When a zirconium atom occupying a boron lattice site in zinc-blende boron monophosphide (F$\bar{4}$3m) is calculated with r2SCAN, the zirconium Bader net charge at a total defect charge of +1 is 1.59 e and the zirconium Bader net charge at a total defect charge of 0 is 1.55 e.

We ran CCSD(T)//PBE0-D3(BJ) on the gas-phase reaction B(NEt2)3 + HF → BF(NEt2)2 + HNEt2 (remark: not checked against measurements) and found that its heat of reaction at 298 K (ΔH, negative if exothermic) is -67.4 kJ mol⁻¹.

We ran r²SCAN ΔSCF on r²SCAN+rVV10 geometries on a C atom (in C2H6Al; bonded to 3 H and Al; one of 2 alike) of the adsorbed product of the step O-H* + AlMe3 → O-AlMe2* + CH4 on am-Ta$_2$O$_5$ with a surface OH concentration of 4.7 per nm² (coverage 0.79 per nm²) (remark: not checked against measurements; one small patch, and a learned potential made the glass; the surface is metastable, as it has a lower form; the product may have lower forms) and found that its shift in C 1s binding energy from that of C bonded to 3 H and Al in gaseous trimethylaluminum (TMA) is -2.05 eV, its initial-state component of the C 1s chemical shift with respect to C with one Al and 3 H neighbours in trimethylaluminium vapour is -1.06 eV and its final-state (screening) part of the C 1s shift (relative to C bonded to 3 H and Al in gaseous AlMe3) is -0.99 eV.

We ran DLPNO-CCSD(T)/CBS//B3LYP-D4 plus ωB97M-V/SMD solvation on the aqueous oxidation of the Si-Si bond of Si(SiH3)(OH)2-SiH3 (a cluster model of silicon) by peracetic acid (3 further explicit waters, etchant at 1 mol/L, multistep oxidation) (remark: this method missed its lab check) and found that its Gibbs energy change ΔG for forming the prereaction complex from the separated reactants at 25 °C is 14.5 kJ mol⁻¹, its ΔG$_{TS1}$ vs. isolated reactants (Si–O bond making plus 3 H transfers, T = 25 °C) is 80.5 kJ mol⁻¹, its Gibbs energy of the addition intermediate at 25 °C measured from the isolated reactants is 49.8 kJ mol⁻¹, its Gibbs energy of the second transition state relative to the separated reactants (2 Si-O bonds form, Si-Si breaks and O-O breaks, 25 °C) is 70.2 kJ/mol and its relative free energy of the product complex (PC) at 25 °C, with the sum of the isolated reactants set to zero is -541.3 kJ mol⁻¹.

When the gas-phase reaction Si(NMe2)3(OEt) → Si(NMe2)3(OH) + C2H4 is calculated with PBE0-D3(BJ), the imaginary frequency of the transition state (absolute value) is 1950 1/cm, the C···H separation in the TS structure for the bond undergoing scission is 1.369 angstrom, the O···C separation in the TS structure for the bond undergoing scission is 1.927 angstrom and the O-H distance of the forming bond at the TS is 1.289 angstrom.

When one K atom on substrate-free monolayer 1H-MoSe$_2$ with an isolated O_Se point defect in the top Se sublayer (at the transition state for passing through) is calculated with r²SCAN+rVV10, the shortest K–Se interatomic distance is 2.69 angstrom and the E$_{def}$ of the sheet is 6.04 eV.

We ran r2SCAN on a Zn atom (neighbours O at 2.00, 2.00, 2.04, 2.13 and 2.31 Å; nearest metal Ga at 2.92 Å) in amorphous In-Ga-Zn oxide (In:Ga:Zn = 1:3:2) (defect-free, quenched sample 1) (remark: not checked against measurements; a learned potential made the glass) and found that its Zn 1s XPS binding energy shift (initial-state approximation) referenced to the mean of all Zn sites in the defect-free film is -0.06 eV.

When Hf–O bond cleavage in Hf(OH)$_3$-OHf(OH)$_3$ (HfO$_2$ cluster model) by acetic acid in aqueous solution (3 further explicit waters, etchant at 1 mol/L, a path on which the metal first binds the new group) is calculated with B3LYP-D4/C-PCM (remark: this method missed its lab check; the metal has fewer neighbors than in many solids, so may react far more easily than its film; the metal may hold too few waters; ωB97M-V's barriers on metals are below measured ones; forms with a further bridge, which can be much lower, were left out), the rise in G at 25 °C evaluated between the same two points as the ωB97M-V barrier is 45.5 kJ mol⁻¹.

We ran optB88-vdW//rev-vdW-DF2 on MoOBr$_3$* → MoOBr$_2$* + Br* on the Si-terminated Mo$_3$Si(110) surface (remark: this method puts whole depositions too far uphill) and found that its surface reaction energy ΔE, each adsorbate in its own cell is -0.22 eV.

When gaseous GaBr3(OMe2) (name: tribromo(dimethyl ether)gallium) is calculated with ωB97X-D3(BJ), the r(Ga-Br) (center to ligand) is 2.285 angstrom, the Ga–O separation is 2.037 angstrom, the narrowest Br–Ga–Br angle is 116 °, the maximum Br-Ga-Br angle is 117 °, the minimum Br-Ga-O angle is 99 ° and the maximum bond angle θ(Br-Ga-O) is 102 °.

When bis(cyclopentadienyl)dihydridomolybdenum adsorbed on hydroxylated monoclinic ZrO2(-111), with 4.5 bridging OH per nm² (1.33 nm² cell) is calculated with ωB97M-V//r²SCAN+rVV10 (remark: not checked against measurements; includes a rearrangement of the surface), the non-dissociative adsorption energy (negative if bound) is -1.12 eV.

When the gas-phase reaction Se(NMe2)2 + NH3 → Se(NH2)(NMe2) + HNMe2 is calculated with CCSD(T)//ωB97M-V (remark: not checked against measurements; the barrier from the reactants' complex may be much higher), the single-step enthalpy of the transition state relative to separated reactants at 298 K is 135.3 kJ mol⁻¹.

When gaseous AcOnBu (name: butyl acetate) is calculated with r²SCAN-D4//ωB97X-D3(BJ) (remark: not checked against measurements), the adiabatic ionisation energy to the rearranged cation is 8.60 eV.

We ran ωB97M-V//ωB97X-D3(BJ) on the gas-phase ion-pair formation e⁻ + Ta(NtBu)Br → TaBr⁻ + NtBu⁺ (rearranged) + e⁻ (remark: not checked against measurements; a ground state's spin is unsure; spin-contaminated) and found that its minimum energy thermochemically required for the reaction at 0 K is 10.54 eV.

When the gas-phase dissociation PbCl⁻ → Pb + Cl⁻ is calculated with ωB97M-V//ωB97X-D3(BJ) (remark: not checked against measurements; an atom's spin-orbit lowering may be too small), the dissociation energy at 0 K is 0.91 eV.

We ran harmonic transition-state theory on optB88-vdW//rev-vdW-DF2 on the reaction Rh(EtCp)(cod)* + H* → Rh(cod)* + EtCpH* on Rh(211) (EtCpH: 1-ethylcyclopentadiene, cod: 1,5-cyclooctadiene) (remark: the same calculation in rev-vdW-DF2 missed its lab check on barriers; the barrier may be far too high, as the path may not begin at the reactant's lowest pose; only an estimate, as no saddle converged) and found that its log10 of the forward rate constant in s⁻¹ at 200 °C, per site at unit coverages is -0.4, its log10 of the forward rate constant in s⁻¹ at 300 °C, per site at unit coverages is 2.2, its log10 of the forward rate constant in s⁻¹ at 400 °C, per site at unit coverages is 4.1 and its log10 of the reverse rate coefficient in s⁻¹ per surface site at 300 °C, for unit coverages of the reacting species is -10.2.

When a complex of an oxygen atom occupying a nitrogen lattice site and an yttrium atom occupying an aluminum lattice site in aluminium nitride (in its lowest form at each charge) is calculated with HSE06 (remark: not checked against measurements), the change in defect formation energy at -1.5% volumetric strain under hydrostatic deformation, charge state +1, Fermi level at the VBM is 216 meV, the change in defect formation energy at +1.5% volumetric strain under hydrostatic deformation, charge state +1, Fermi level at the VBM is -210 meV, the strain-induced shift in formation energy under -2% in-plane biaxial strain on (001), q = +1, E$_F$ = E$_{VBM}$ is 364 meV, the strain-induced shift in formation energy under +2% in-plane biaxial strain on (001), q = +1, E$_F$ = E$_{VBM}$ is -378 meV, the ΔE$_{form}$ (-1% strain, uniaxial stress ∥ [100], q = +1, E$_F$ at VBM, most stable orientation) is 29 meV and the ΔE$_{form}$ (+1% strain, uniaxial stress ∥ [100], q = +1, E$_F$ at VBM, most stable orientation) is -81 meV.

When a Zn atom (bonded to 4 O at 1.95 to 2.03 Å) in amorphous In-Ga-Zn oxide (In:Ga:Zn = 2:1:1) (defect-free, quenched sample 4) is calculated with LAK on r²SCAN geometries (remark: such values missed their lab check; a learned potential made the glass), the ⁶⁷Zn quadrupole coupling constant (C_Q) is -19.7 MHz.

When the band of the Si-H stretch of SiH bonded to three Si (2 modes per cell) at the reacting site before the step SiH3* → SiH* + H2(g) (at two bonded surface atoms (Ge-SiH3 and Ge-H)) on Si(110) surface with all other sites capped by H (1.3 nm² cell) is calculated with rev-vdW-DF2, the intensity-weighted band centre (harmonic) is 2078 1/cm.

We ran B2GP-PLYP-D3(BJ)//ωB97X-D3(BJ) on gaseous AlCl3(PH3) (name: trichloro(phosphine)aluminium) (remark: not checked against measurements; DFT may falsely share the charge between the ion's pieces) and found that its adiabatic ionisation energy (cation relaxes to weakly associated fragments) is 9.91 eV.

When an O atom (bonded to 1 Ga and 2 Zn; 2.83 Å from the defect) at an O vacancy holding one H (charge +1; as H on metal; the missing O was bonded to 1 Ga and 2 Zn; nearest metals Zn at 2.1 Å, Ga at 2.2 Å, Zn at 2.5 Å, Zn at 3.3 Å and Ga at 3.8 Å) in low-density a-InGaZnO$_4$ model with ρ = 5.53 g·cm⁻³ is calculated with r2SCAN (remark: not checked against measurements; a learned potential made the glass; includes a lasting rearrangement of the glass; without the cell's charged background, about 0.2 eV higher per unit of positive charge; with the core hole its sign may differ), the O 1s XPS binding energy shift (initial-state approximation) referenced to the mean of all O sites in the defect-free film is -0.45 eV and the O 1s binding energy shift without final-state effects, relative to the same atom in the absence of the defect is 0.15 eV.

We ran LAK on r²SCAN geometries on a Zn atom (bonded to 4 O; 3.08 Å from the defect) at an O vacancy (charge +2; the missing O was bonded to 1 In, 1 Ga and 2 Zn; nearest metals Zn at 1.8 Å, In at 2.1 Å, Zn at 2.5 Å, Ga at 2.7 Å and Zn at 3.1 Å) in amorphous In-Ga-Zn oxide (In:Ga:Zn = 2:1:3) (remark: such values missed their lab check; a learned potential made the glass; includes a lasting rearrangement of the glass) and found that its ⁶⁷Zn quadrupole coupling constant (C_Q) is 20.9 MHz.

When rutile TiO2 with 2 La for Ti and 1 O vacancy in 12 formula units (lowest arrangement found, stress-free, space group P1, the ideal rutile cell's axes a ≤ b) is calculated with r²SCAN+rVV10 (remark: this method missed its lab check; the rutile cell is probably only metastable; the rutile cell is partly reconstructed; the rutile cell can't hold a distortion that may lower it; the cell is polar, so this may be a frozen ferroelectric's response; undoped rutile TiO2 comes out much too soft), the wavenumber of the soft transverse optical phonon polarised along a is 108 1/cm, the ω$_{soft}$ (E ∥ b) is 68 1/cm, the wavenumber of the soft transverse optical phonon polarised along c is 74 1/cm, the a-axis soft-mode contribution normalized to the a-axis ionic dielectric constant is 0.17, the relative weight of the soft mode in the phonon part of the permittivity (E ∥ b) is 0.11 and the soft-mode fraction of the ionic dielectric constant along c is 0.13.

When the reaction CHNH* → CNH* + H* on Al-terminated γ-TiAl(110) is calculated with harmonic transition-state theory on optB88-vdW//rev-vdW-DF2 (remark: the same calculation in rev-vdW-DF2 missed its lab check on barriers), the log10(k$_1$/s⁻¹), forward step, T = 200 °C is 11.2, the log10(k$_1$/s⁻¹), forward step, T = 300 °C is 11.6, the log10(k$_1$/s⁻¹), forward step, T = 400 °C is 11.9 and the log10 of the reverse rate coefficient in s⁻¹ per surface site at 300 °C, for unit coverages of the reacting species is 7.6.

When the reaction Mo(NtBu)2(NMe2)2 → Mo(NtBu)(NMe2)2* + NtBu* (Mo(NtBu)2(NMe2)2 = bis(tert-butylimido)bis(dimethylamido)molybdenum) at a full inhibitor layer of butanal (bound by butanal → C4H7O* + ½ H2; 5.9 per nm²), less one molecule per cell, on clean (110) surface of molybdenum (1.54 nm² cell) is calculated with rev-vdW-DF2//r²SCAN+rVV10 (remark: not checked against measurements; a structure isn't fully relaxed; a surface atom is drawn up, over an unknown barrier; from a constrained structure, not a true saddle; its electronic state is in doubt), the ΔE‡ relative to the separated reactants is 6.24 eV, the activation barrier from the adsorbed state is 6.87 eV and the inhibitor-induced shift in transition-state energy (inhibited minus uninhibited surface, each at its best site) is 10.44 eV.

When *CCHCHCHC(C)CHC + *O → *CCHC(C)CHCCHC + *OH on Ru(10$\bar{1}$1) is calculated with rev-vdW-DF2 (remark: not checked against measurements), the surface reaction energy ΔE, each adsorbate in its own cell is 0.16 eV.

When rutile-structured TiO$_2$ with 1 calcium substituted for titanium and 1 missing oxygen atom per 12 formula units (lowest arrangement found, stress-free, space group Pm, the ideal rutile cell's axes a ≤ b) is calculated with PBEsol on r²SCAN+rVV10 geometries (remark: not checked against measurements; the rutile cell is partly reconstructed; the rutile cell can't hold a distortion that may lower it), the mean Born dynamical charge of titanium in the a direction is 5.62 e, the ⟨Z*$_{bb}$⟩ of Ti is 5.62 e, the Born effective charge along c averaged over all Ti ions is 6.73 e, the mean Born dynamical charge of calcium in the a direction is 2.96 e, the ⟨Z*$_{bb}$⟩ of Ca is 2.96 e and the Born effective charge along c averaged over all Ca ions is 2.73 e.

When MoO$_2$(C$_2$O$_4$)(OH)(H$_2$O)⁻ (aq) (distorted octahedral, singlet, ligand bound by 2 carboxyl O; ligand, in any protonation state: oxalate) is calculated with B3LYP-D4/C-PCM with no outer waters, the shortest distance from Mo to a coordinated carboxyl O atom is 2.073 angstrom, the length of the longest molybdenum–carboxyl oxygen bond is 2.166 angstrom, the shortest bond length from Mo to oxo is 1.701 Å, the longest bond length from Mo to oxo is 1.708 Å, the Mo–OH distance is 1.904 angstrom and the Mo–O distance to the aqua ligand is 2.444 angstrom.

When Si nitride Si-N scission by HF (Si(NH2)3-NHSi(OH)3 cluster, aqueous phase) (3 added explicit waters, c(etchant) = 1 mol/L, along the associative path) is calculated with ωB97M-V/C-PCM//B3LYP-D4 (remark: this method missed its lab check; the change with temperature is unreliable; probably overstates the barrier, as another protonated group would leave first; ωB97M-V's Si-N barriers are far below those from measured etch rates), the log10 of the Eyring rate constant per bond (s⁻¹) at 80 °C and 1 M etchant is 6.9.

We ran rev-vdW-DF2 on the reaction 2 Sc(MeCp)3(g) + Al(N(CH3)2)3(g) → Sc2Al(s) + 6 cyclo[C(CH2)CHCHCHCH](g) + 3/2 C2H2(g) + 3 HCN(g) + 9 H2(g) (remark: this method missed its lab check, putting depositions too far uphill) and found that its reaction energy without zero-point or thermal corrections is 24.96 eV, its Gibbs free energy change at 200 °C for gaseous reactants and products each at 1 bar is 11.05 eV, its Gibbs free energy change at 300 °C for gaseous reactants and products each at 1 bar is 8.70 eV and its Gibbs free energy change at 400 °C for gaseous reactants and products each at 1 bar is 6.33 eV.

When a free-standing (101) slab of monoclinic (P21/c) HfO$_2$ with 7 cation layers (bare) is calculated with HSE06 on r²SCAN+rVV10 geometries (remark: not checked against measurements; the k-mesh can miss a band edge), the electron affinity (EA) based on the bulk conduction band edge, averaged over the top and bottom surfaces is 1.36 eV.

When the reaction Hthd → thd* + H* (by O-H scission; Hthd = 2,2,6,6-tetramethyl-3,5-heptanedione (enol)) on amorphous Al2O3 with 7.2 OH per nm² (2.22 nm² cell) is calculated with r²SCAN+rVV10 (remark: this method missed its lab check on barriers; one patch of a glass that a learned potential made; the slab has a lower form), the activation barrier from the adsorbed state is 0.83 eV and the ΔE‡ relative to the separated reactants is -0.65 eV.